Simulation summary

r2SCAN+rVV10 gives C₁₂H₁₀CoN₈ (P1̄, no. 2) a single-crystal elastic constant C24 of 2.1 GPa, a single-crystal elastic constant C25 of -0.4 GPa, a single-crystal elastic constant C26 of 7.2 GPa, a single-crystal elastic constant C34 of 4.1 GPa, a single-crystal elastic constant C35 of -0.5 GPa and a single-crystal elastic constant C36 of -1.7 GPa.

DFT-r2SCAN predicts that YbPdGe2 (Immm) has a formation enthalpy of -0.7 eV atom⁻¹.

DFT-r2SCAN predicts that the 119Sn Mössbauer spectrum of barium tetrafluorostannate (BaSnF₄) (Cmcm, no. 63) has a Sn Mössbauer isomer shift with respect to CaSnO₃ or SnO₂ of 3.20 mm/s, an electric quadrupole splitting at the tin nucleus of 2.16 mm/s, an electric field gradient Vzz at Sn of -25.9 ×10²¹ V/m² and a η of the EFG at Sn of 0.16.

DFT-HSE06 gives Br₄Tl (C2/m, no. 12) a calculated direct gap Eg^dir of 2.41 eV, a calculated electronic band gap Eg with SOC included of 2.27 eV and a calculated minimum direct band gap with spin-orbit coupling of 2.33 eV.

DFT-r2SCAN predicts that Cr₄GeSe₈ (R3̄m, no. 166) has a rigidity modulus of 25.4 GPa, an E of 63.9 GPa, a Poisson coefficient of 0.26, a theoretical density of 5.30 g/cm^3, a K of 41.3 GPa and a Ranganathan–Ostoja-Starzewski anisotropy index of 0.84.

DFT-r2SCAN gives DyFe6Ga6 (Immm) a single-crystal elastic constant C44 of 51.1 GPa, a single-crystal elastic constant C55 of 76.9 GPa and a single-crystal elastic constant C66 of 57.5 GPa.

r2SCAN+U predicts that CrNa₃O₆Yb₂ (C2/m, no. 12) has an energy above the convex hull of 42 meV atom⁻¹ and a theoretical density of 6.39 g/cm^3.

DFT-r2SCAN predicts that BSiTi₄ (P4/mcc, no. 124) has a L* (CIELAB colour) of 76, a CIELAB a* of -2, a color parameter b* of 1 and a C* (CIELAB color) of 2.

DFT-r2SCAN predicts that La2IrPt3As4 (P-4m2) has a per-atom electron population of the occupied Pt(5d) states of 8.8, a platinum 5d band centre (filled states only, Fermi level at zero) of -4.13 eV, a per-atom electron population of the occupied As(4s) states of 1.6, an arsenic 4s band centre (filled states only, Fermi level at zero) of -11.96 eV, a per-atom electron population of the occupied As(4p) states of 3.5 and an arsenic 4p band centre (filled states only, Fermi level at zero) of -4.68 eV.

DFT-HSE06 gives ClPtTe (P4₂/mmc, no. 131) a calculated electronic band gap Eg with SOC included of 0.00 eV.

DFT-r2SCAN gives La3YPt4 (P-1) a La 5d contribution to N(EF) in states per eV per La atom of 0.85, a La 4f contribution to N(EF) in states per eV per La atom of 0.085, an Y 4d contribution to N(EF) in states per eV per Y atom of 0.79 and a Pt 5d contribution to N(EF) in states per eV per Pt atom of 0.11.

DFT-HSE06 gives Ag₂S₂Se₂SiSr (C2, no. 5) a calculated direct gap Eg^dir of 1.78 eV and a calculated electronic band gap Eg with SOC included of 1.35 eV.